DFT results

Ta₂Ti₂GeSi in P4mm; DFT (PBEsol); atomic volume: 15.5 Å3/atom